DFT results

Q: What does HSE06 hybrid DFT give for Al2InGa3P6 (Cm) (remark: doubtful: it includes the strain energy of another functional's geometry)?
A: The formation energy referenced to the Cm phases of InGaP2 and AlGaP2 is 0.452 meV per atom.